Within r2SCAN with HSE06 band edges, Se-site Sn in Zn4SeS3 in P-43m (chemically ordered alloy) is found to have a zero phonon line (electron capture at charge +1) of 1.60 eV, a relaxation energy (electron capture at charge +1) of 0.43 eV, a mean phonon energy (electron capture at charge +1) of 23 meV, a lower bound on the Huang Rhys factor (electron capture at charge +1) of 19.3, a classical barrier to nonradiative capture (electron capture at charge +1) of 0.79 eV and an emission width at 300 K (electron capture at charge +1) of 0.36 eV.
Mo-site Er in 2H-molybdenum diselenide in P63/mmc was studied in HSE (remark: the carriers may be the host's own; not checked against measurements), where its zero phonon line (electron capture at charge 0) equals 1.13 eV, its relaxation energy (electron capture at charge 0) equals 0.03 eV, its emission peak if radiative (electron capture at charge 0) equals 1.10 eV and its emission width at 300 K (electron capture at charge 0) equals 0.09 eV.
Mg-site Rh in MgZn7Se8 in F-43m (chemically ordered alloy) was studied in DD-RSH-CAM, where its zero phonon line (hole capture at charge -1) equals 2.48 eV, its relaxation energy (hole capture at charge -1) equals 0.31 eV, its mean phonon energy (hole capture at charge -1) equals 20 meV, its lower bound on the Huang Rhys factor (hole capture at charge -1) equals 15.3, its classical barrier to nonradiative capture (hole capture at charge -1) equals 3.79 eV and its emission peak if radiative (hole capture at charge -1) equals 2.17 eV.
The H interstitial in luzonite Ga3AlAs4 (chemically ordered alloy) was studied in r2SCAN with HSE06 band edges (remark: a lower state may be missing), where its zero phonon line (electron capture at charge 0) equals 1.30 eV, its relaxation energy (electron capture at charge 0) equals 0.43 eV, its mean phonon energy (electron capture at charge 0) equals 26 meV, its lower bound on the Huang Rhys factor (electron capture at charge 0) equals 16.5, its classical barrier to nonradiative capture (electron capture at charge 0) equals 0.43 eV and its emission width at 300 K (electron capture at charge 0) equals 0.37 eV.
Fe on Y's site in rhombohedral YOF in R-3m was studied in r2SCAN with HSE06 band edges (remark: this method missed its lab check on levels), where its zero phonon line (hole capture at charge -1) equals 3.95 eV, its relaxation energy (hole capture at charge -1) equals 1.20 eV, its mean phonon energy (hole capture at charge -1) equals 60 meV, its lower bound on the Huang Rhys factor (hole capture at charge -1) equals 20.1, its classical barrier to nonradiative capture (hole capture at charge -1) equals 1.57 eV and its emission width at 300 K (hole capture at charge -1) equals 0.70 eV.
Within DD-RSH-CAM, the Co interstitial in Al4Sb3As in P-43m (chemically ordered alloy) (remark: a lower state may be missing; a less sure level; this method missed its lab check on levels) is found to have a zero phonon line (electron capture at charge +2) of 1.11 eV, a relaxation energy (electron capture at charge +2) of 0.10 eV, a mean phonon energy (electron capture at charge +2) of 35 meV, a lower bound on the Huang Rhys factor (electron capture at charge +2) of 3.0, a classical barrier to nonradiative capture (electron capture at charge +2) of 2.47 eV and an emission peak if radiative (electron capture at charge +2) of 1.01 eV.
Within r2SCAN+rVV10 with HSE06 band edges + a polaron self-interaction correction, As on Cd's site in zinc-blende CdTe in F-43m is found to have a zero phonon line (hole capture at charge 0) of 1.10 eV, a relaxation energy (hole capture at charge 0) of 0.66 eV, a mean phonon energy (hole capture at charge 0) of 11 meV, a lower bound on the Huang Rhys factor (hole capture at charge 0) of 60.3 and a classical barrier to nonradiative capture (hole capture at charge 0) of 0.07 eV.
Mg-site Na in MgZn3Se4 in P-43m (chemically ordered alloy) was studied in r2SCAN with HSE06 band edges + a polaron self-interaction correction (remark: not converged with the cell's size; this method missed its lab check on levels), where its zero phonon line (electron capture at charge 0) equals 2.04 eV, its relaxation energy (electron capture at charge 0) equals 0.35 eV, its mean phonon energy (electron capture at charge 0) equals 21 meV, its lower bound on the Huang Rhys factor (electron capture at charge 0) equals 16.4, its classical barrier to nonradiative capture (electron capture at charge 0) equals 2.08 eV and its emission width at 300 K (electron capture at charge 0) equals 0.32 eV.
The Pd interstitial in Al7BN8 in Cm (chemically ordered alloy) was studied in HSE (remark: a lower state may be missing; this method missed its lab check on levels), where its zero phonon line (electron capture at charge +1) equals 3.56 eV, its relaxation energy (electron capture at charge +1) equals 0.77 eV, its mean phonon energy (electron capture at charge +1) equals 89 meV, its lower bound on the Huang Rhys factor (electron capture at charge +1) equals 8.7, its classical barrier to nonradiative capture (electron capture at charge +1) equals 2.50 eV and its emission peak if radiative (electron capture at charge +1) equals 2.78 eV.
Within r2SCAN+rVV10 with HSE06 band edges, Mo-site Sr in 3R-molybdenum disulfide in R3m is found to have a zero phonon line (hole capture at charge -2) of 0.74 eV, a relaxation energy (hole capture at charge -2) of 0.05 eV and an emission width at 300 K (hole capture at charge -2) of 0.12 eV.
The Pd interstitial in Aurivillius-phase strontium bismuth tantalate in Cmc21 was studied in HSE (remark: a lower state may be missing; this method missed its lab check on levels), where its zero phonon line (hole capture at charge +1) equals 2.38 eV, its relaxation energy (hole capture at charge +1) equals 1.45 eV, its mean phonon energy (hole capture at charge +1) equals 48 meV, its lower bound on the Huang Rhys factor (hole capture at charge +1) equals 30.4, its classical barrier to nonradiative capture (hole capture at charge +1) equals 0.15 eV and its emission peak if radiative (hole capture at charge +1) equals 0.93 eV.
Within r2SCAN with HSE06 band edges, Al-site Ta in Al8SbAs7 in F-43m (ordered alloy, 16e site, 4 As neighbours at a mean 2.48 Å) is found to have a zero phonon line (electron capture at charge +1) of 0.89 eV, a relaxation energy (electron capture at charge +1) of 0.12 eV, a mean phonon energy (electron capture at charge +1) of 38 meV, a lower bound on the Huang Rhys factor (electron capture at charge +1) of 3.2, a classical barrier to nonradiative capture (electron capture at charge +1) of 1.19 eV and an emission width at 300 K (electron capture at charge +1) of 0.20 eV.
Within DD-RSH-CAM, interstitial B in ceria (CeO2) in Fm-3m (remark: a lower state may be missing; this method missed its lab check on levels) is found to have a zero phonon line (hole capture at charge +2) of 3.00 eV, a relaxation energy (hole capture at charge +2) of 0.89 eV, a mean phonon energy (hole capture at charge +2) of 73 meV, a classical barrier to nonradiative capture (hole capture at charge +2) of 1.25 eV, an emission peak if radiative (hole capture at charge +2) of 2.11 eV and an emission width at 300 K (hole capture at charge +2) of 0.64 eV.
Within r2SCAN+rVV10 with HSE06 band edges, Pd on Ge's site in Ge4SeS3 in P-1 (an ordered alloy, on the 2i site with 2 S + 1 Se neighbours at a mean 2.48 Å) (remark: a charge may not be stable) is found to have a zero phonon line (hole capture at charge -2) of 0.82 eV, a relaxation energy (hole capture at charge -2) of 0.24 eV and a classical barrier to nonradiative capture (hole capture at charge -2) of 0.34 eV.
Within DD-RSH-CAM, the Pd interstitial in C-type dysprosium oxide (remark: a lower state may be missing; this method missed its lab check on levels) is found to have a zero phonon line (electron capture at charge +2) of 3.83 eV, a relaxation energy (electron capture at charge +2) of 1.36 eV, a mean phonon energy (electron capture at charge +2) of 61 meV, a lower bound on the Huang Rhys factor (electron capture at charge +2) of 22.4, a classical barrier to nonradiative capture (electron capture at charge +2) of 1.12 eV and an emission peak if radiative (electron capture at charge +2) of 2.47 eV.
The Pd interstitial in tetragonal germanium dioxide was studied in r2SCAN with HSE06 band edges (remark: a lower state may be missing; an unsure finite-size correction), where its zero phonon line (electron capture at charge +3) equals 2.03 eV, its relaxation energy (electron capture at charge +3) equals 1.18 eV, its mean phonon energy (electron capture at charge +3) equals 70 meV, its lower bound on the Huang Rhys factor (electron capture at charge +3) equals 16.8, its classical barrier to nonradiative capture (electron capture at charge +3) equals 0.16 eV and its emission width at 300 K (electron capture at charge +3) equals 0.72 eV.
Si-site Ta in zincblende GeSi was studied in r2SCAN with HSE06 band edges, where its zero phonon line (hole capture at charge -1) equals 0.67 eV, its relaxation energy (hole capture at charge -1) equals 0.08 eV and its emission width at 300 K (hole capture at charge -1) equals 0.15 eV.
Within HSE, Al-site Pd in CuAu-ordered GaAlAs2 in P-4m2 (chemically ordered alloy) is found to have a zero phonon line (electron capture at charge 0) of 1.04 eV, a relaxation energy (electron capture at charge 0) of 0.21 eV, a mean phonon energy (electron capture at charge 0) of 24 meV, a lower bound on the Huang Rhys factor (electron capture at charge 0) of 8.9, a classical barrier to nonradiative capture (electron capture at charge 0) of 0.80 eV and an emission peak if radiative (electron capture at charge 0) of 0.83 eV.
The Ag interstitial in tungsten trioxide (WO3) in P21/c was studied in DD-RSH-CAM (remark: a lower state may be missing; this method missed its lab check on levels), where its zero phonon line (electron capture at charge +2) equals 2.78 eV, its relaxation energy (electron capture at charge +2) equals 1.33 eV, its mean phonon energy (electron capture at charge +2) equals 56 meV, its lower bound on the Huang Rhys factor (electron capture at charge +2) equals 23.9, its classical barrier to nonradiative capture (electron capture at charge +2) equals 0.39 eV and its emission peak if radiative (electron capture at charge +2) equals 1.45 eV.
Al-site Nb in rhombohedral lanthanum aluminate was studied in r2SCAN with HSE06 band edges, where its zero phonon line (hole capture at charge +1) equals 4.02 eV, its relaxation energy (hole capture at charge +1) equals 0.95 eV, its mean phonon energy (hole capture at charge +1) equals 83 meV, its lower bound on the Huang Rhys factor (hole capture at charge +1) equals 11.5, its classical barrier to nonradiative capture (hole capture at charge +1) equals 2.48 eV and its emission width at 300 K (hole capture at charge +1) equals 0.69 eV.
In-site Re in InAl3P4 in P-43m (chemically ordered alloy) was studied in r2SCAN with HSE06 band edges, where its zero phonon line (electron capture at charge +1) equals 1.45 eV, its relaxation energy (electron capture at charge +1) equals 0.14 eV, its mean phonon energy (electron capture at charge +1) equals 41 meV, its lower bound on the Huang Rhys factor (electron capture at charge +1) equals 3.4, its classical barrier to nonradiative capture (electron capture at charge +1) equals 3.07 eV and its emission width at 300 K (electron capture at charge +1) equals 0.22 eV.
Within r2SCAN with HSE06 band edges + a polaron self-interaction correction, Al-site Ba in ScAl7N8 in Cm (ordered-alloy cell, site 2a, N coordination number 4, mean interatomic distance to these N atoms 1.91 Å) (remark: this method missed its lab check on levels) is found to have a zero phonon line (electron capture at charge 0) of 3.69 eV, a relaxation energy (electron capture at charge 0) of 0.72 eV, a mean phonon energy (electron capture at charge 0) of 65 meV, a lower bound on the Huang Rhys factor (electron capture at charge 0) of 11.1, a classical barrier to nonradiative capture (electron capture at charge 0) of 3.07 eV and an emission width at 300 K (electron capture at charge 0) of 0.55 eV.
Within HSE, C-site Re in silicon carbodiimide nitride (Si2CN4) in Aea2 (remark: a charge may not be stable) is found to have a zero phonon line (electron capture at charge 0) of 3.25 eV, a relaxation energy (electron capture at charge 0) of 0.87 eV, a mean phonon energy (electron capture at charge 0) of 101 meV, a classical barrier to nonradiative capture (electron capture at charge 0) of 1.62 eV, an emission peak if radiative (electron capture at charge 0) of 2.38 eV and an emission width at 300 K (electron capture at charge 0) of 0.71 eV.
Te-site Ag in alpha-tellurium dioxide was studied in DD-RSH-CAM, where its zero phonon line (electron capture at charge -2) equals 2.82 eV, its relaxation energy (electron capture at charge -2) equals 1.26 eV, its mean phonon energy (electron capture at charge -2) equals 58 meV, its classical barrier to nonradiative capture (electron capture at charge -2) equals 0.49 eV, its emission peak if radiative (electron capture at charge -2) equals 1.57 eV and its emission width at 300 K (electron capture at charge -2) equals 0.71 eV.
Sb-site H in GaAlSb2 in P-4m2 (chemically ordered alloy) was studied in r2SCAN+rVV10 with HSE06 band edges, where its zero phonon line (electron capture at charge -1) equals 0.56 eV and its relaxation energy (electron capture at charge -1) equals 0.35 eV.
Within DD-RSH-CAM, the K interstitial in HZO (HfZrO4) in P-1 (chemically ordered alloy) (remark: a lower state may be missing; the carriers may be the host's own; this method missed its lab check on levels) is found to have a zero phonon line (hole capture at charge 0) of 5.54 eV, a relaxation energy (hole capture at charge 0) of 0.82 eV, an emission peak if radiative (hole capture at charge 0) of 4.72 eV and an emission width at 300 K (hole capture at charge 0) of 0.61 eV.
Mg-site In in Mg3CdTe4 in P-43m (chemically ordered alloy) was studied in DD-RSH-CAM (remark: a charge may not be stable; this method missed its lab check on levels), where its zero phonon line (hole capture at charge 0) equals 2.63 eV, its relaxation energy (hole capture at charge 0) equals 0.47 eV, its mean phonon energy (hole capture at charge 0) equals 18 meV, its lower bound on the Huang Rhys factor (hole capture at charge 0) equals 26.4, its classical barrier to nonradiative capture (hole capture at charge 0) equals 2.48 eV and its emission peak if radiative (hole capture at charge 0) equals 2.16 eV.
Within HSE, O-site P in zirconium silicate (ZrSiO4) in I41/amd (remark: not checked against measurements) is found to have a zero phonon line (hole capture at charge -1) of 3.91 eV, a relaxation energy (hole capture at charge -1) of 0.87 eV, a mean phonon energy (hole capture at charge -1) of 73 meV, a lower bound on the Huang Rhys factor (hole capture at charge -1) of 11.9, a classical barrier to nonradiative capture (hole capture at charge -1) of 2.66 eV and an emission peak if radiative (hole capture at charge -1) of 3.04 eV.
Within HSE, the Mn interstitial in Al2SbAs in P-4m2 (chemically ordered alloy) (remark: a lower state may be missing; this method missed its lab check on levels) is found to have a zero phonon line (hole capture at charge +1) of 0.85 eV, a relaxation energy (hole capture at charge +1) of 0.19 eV, a mean phonon energy (hole capture at charge +1) of 35 meV, a lower bound on the Huang Rhys factor (hole capture at charge +1) of 5.5, a classical barrier to nonradiative capture (hole capture at charge +1) of 0.57 eV and an emission peak if radiative (hole capture at charge +1) of 0.66 eV.
Within DD-RSH-CAM, Al-site Ag in GaAl7N8 in Cm (ordered-alloy cell, site 2a, N coordination number 4, mean interatomic distance to these N atoms 1.90 Å) is found to have a zero phonon line (electron capture at charge -1) of 3.11 eV, a relaxation energy (electron capture at charge -1) of 0.64 eV, a mean phonon energy (electron capture at charge -1) of 77 meV, a lower bound on the Huang Rhys factor (electron capture at charge -1) of 8.3, a classical barrier to nonradiative capture (electron capture at charge -1) of 2.40 eV and an emission peak if radiative (electron capture at charge -1) of 2.47 eV.
Within HSE, K on Al's site in InAl3As4 in P-43m (an ordered alloy) is found to have a zero phonon line (electron capture at charge -1) of 1.08 eV, a relaxation energy (electron capture at charge -1) of 0.22 eV, a mean phonon energy (electron capture at charge -1) of 33 meV, a lower bound on the Huang Rhys factor (electron capture at charge -1) of 6.6, a classical barrier to nonradiative capture (electron capture at charge -1) of 0.87 eV and an emission peak if radiative (electron capture at charge -1) of 0.87 eV.
Within DD-RSH-CAM, Sn-site Pt in zinc orthostannate (Zn2SnO4) in P4122 (remark: the carriers may be the host's own; a charge may not be stable) is found to have a zero phonon line (electron capture at charge +1) of 3.19 eV, a relaxation energy (electron capture at charge +1) of 1.20 eV, a mean phonon energy (electron capture at charge +1) of 47 meV, a lower bound on the Huang Rhys factor (electron capture at charge +1) of 25.2, a classical barrier to nonradiative capture (electron capture at charge +1) of 0.83 eV and an emission peak if radiative (electron capture at charge +1) of 1.99 eV.